Relaxed structures from a DFT study of the reaction AlH(CH3)2* → AlH(CH3)* + CH3* on Al/Ni-terminated NiAl(110) precovered with 3.0 Me-amd per nm²

They can include metastable forms and reference structures, such as a clean host or a free molecule. Learned potentials proposed many of the starting structures, and made any amorphous part.

A slab (Al56C20H45N10Ni56), relaxed in rev-vdW-DF2 with the first 56 atoms held:
187
Lattice="14.112 0 0 -4.704 11.6418 0 0 0 25" pbc="T T F"
Ni 0 0 6
Ni 7.056 0 6
Al 4.704 0.832 6
Al 11.76 0.832 6
Ni 2.352 1.663 6
Ni 9.408 1.663 6
Al 0 2.495 6
Al 7.056 2.495 6
Ni 4.704 3.326 6
Ni 11.76 3.326 6
Al 2.352 4.158 6
Al 9.408 4.158 6
Ni 0 4.989 6
Ni 7.056 4.989 6
Al -2.352 5.821 6
Al 4.704 5.821 6
Ni 2.352 6.652 6
Ni 9.408 6.652 6
Al 0 7.484 6
Al 7.056 7.484 6
Ni -2.352 8.316 6
Ni 4.704 8.316 6
Al 2.352 9.147 6
Al 9.408 9.147 6
Ni 0 9.979 6
Ni 7.056 9.979 6
Al -2.352 10.81 6
Al 4.704 10.81 6
Ni 3.528 0 8.037
Ni 10.584 0 8.037
Al 1.176 0.832 8.037
Al 8.232 0.832 8.037
Ni 5.88 1.663 8.037
Ni 12.936 1.663 8.037
Al 3.528 2.495 8.037
Al 10.584 2.495 8.037
Ni 1.176 3.326 8.037
Ni 8.232 3.326 8.037
Al -1.176 4.158 8.037
Al 5.88 4.158 8.037
Ni 3.528 4.989 8.037
Ni 10.584 4.989 8.037
Al 1.176 5.821 8.037
Al 8.232 5.821 8.037
Ni -1.176 6.652 8.037
Ni 5.88 6.652 8.037
Al 3.528 7.484 8.037
Al 10.584 7.484 8.037
Ni 1.176 8.316 8.037
Ni 8.232 8.316 8.037
Al -1.176 9.147 8.037
Al 5.88 9.147 8.037
Ni -3.528 9.979 8.037
Ni 3.528 9.979 8.037
Al 1.176 10.81 8.037
Al 8.232 10.81 8.037
Al 11.771 0.837 10.016
Ni 9.44 1.716 10.01
Al -0.012 2.467 10.006
Al 9.403 4.168 9.991
Ni -0.012 4.946 10.02
Ni 7.039 4.995 10.01
Al -2.343 5.82 10.033
Ni 2.368 6.619 10.025
Ni 9.434 6.681 10.022
Al -0.007 7.459 9.996
Al 9.418 9.151 10.018
Al -2.361 10.794 10.028
Al 4.719 10.842 10.018
Ni 9.404 11.628 9.981
Al 4.725 0.825 10.126
Ni 2.385 1.667 10.083
Al 7.029 2.465 10.086
Ni 11.763 3.324 10.143
Al 2.384 4.161 10.124
Al 7.04 7.472 10.107
Ni 4.76 8.335 10.087
Al 2.34 9.137 10.059
Ni -0.022 9.946 10.1
Ni 7.043 9.965 10.08
Ni 2.317 11.621 10.117
Ni 4.673 3.301 10.167
Al 4.716 5.832 10.154
Ni -2.339 8.31 10.165
Ni 10.636 0.083 11.919
Ni 12.923 1.652 11.924
Ni 1.043 3.253 11.9
Ni 8.299 3.382 11.914
Ni 10.576 4.969 11.868
Ni -1.155 6.622 11.908
Ni 1.071 8.213 11.924
Ni 8.328 8.357 11.925
Ni -3.54 9.947 11.936
Ni 3.591 10.038 11.889
Ni -1.243 11.535 11.945
Al 5.943 4.17 12.044
Al 8.275 5.832 12.038
Al 3.488 7.549 12.027
Al 1.124 0.776 12.111
Al 8.322 0.885 12.053
Al 1.146 5.776 12.075
Ni 5.917 1.577 12.197
Ni 3.552 5.01 12.222
Al 8.269 10.833 12.154
Al 3.473 2.461 12.298
Ni 5.947 6.754 12.255
Al 5.899 9.249 12.337
Al 1.165 10.698 12.296
Al -1.208 4.151 12.441
Al 10.592 7.427 12.409
Al 10.6 2.527 12.501
Al -1.243 9.072 12.569
N 6.185 1.369 14.17
N 3.136 2.655 14.211
N 3.274 4.965 14.196
N 6.233 6.923 14.241
N 1.735 10.721 14.171
H 3.136 0.588 14.274
H 9.696 5.496 14.326
H 1.647 8.648 14.312
N 5.945 9.214 14.277
H 5.874 11.289 14.291
H 5.544 3.329 14.425
N -1.366 4.026 14.409
H 7.072 5.017 14.374
H 3.668 7.012 14.403
N 10.798 7.273 14.365
N 10.804 2.739 14.466
H 0.544 4.859 14.479
N -1.712 8.954 14.522
H 9.073 1.586 14.619
C 6.502 0.253 14.819
H -0.424 10.563 14.823
C 3.078 3.829 14.858
C 6.126 8.056 14.927
H 3.159 9.331 14.945
C 2.067 9.493 14.883
C 2.968 1.426 14.967
C 6.159 2.595 14.95
C 6.526 5.724 15.012
C 3.188 6.202 14.968
C 5.934 10.464 15.02
H 7.166 3.028 15.072
C 11.781 3.404 15.093
C 10.002 6.265 15.055
C -2.586 8.117 15.096
C -0.293 4.661 15.165
H 2.139 6.504 15.154
C 9.764 2.128 15.283
H 1.942 1.306 15.367
H 5.606 5.221 15.356
C -1.104 9.939 15.407
H 9.086 6.696 15.496
H -0.599 5.634 15.598
H 6.855 10.614 15.614
H 5.059 10.554 15.691
H 3.691 1.331 15.797
H 9.167 2.882 15.83
H 10.571 5.75 15.844
H 5.707 2.455 15.949
H 7.163 5.915 15.89
H 3.709 6.142 15.938
H 1.641 9.463 15.9
H -1.857 10.599 15.873
H 10.163 1.403 16.013
H 0.091 4.014 15.968
H -0.522 9.467 16.218
C 6.932 0.274 16.27
C 2.83 3.835 16.352
C 6.195 8.065 16.441
H 2.994 11.152 16.454
H 7.343 1.244 16.566
C 11.816 3.434 16.607
C -2.759 8.173 16.599
H 2.266 2.951 16.668
H 2.277 4.724 16.673
H 7.242 8.122 16.787
H 6.08 0.05 16.937
H 3.791 3.825 16.898
H 5.749 7.162 16.873
H 5.67 8.934 16.851
H -3.022 9.196 16.906
H 12.438 2.604 16.986
H 10.819 3.324 17.043
H 12.251 4.368 16.982
H 10.567 7.504 16.956
H -1.822 7.917 17.119
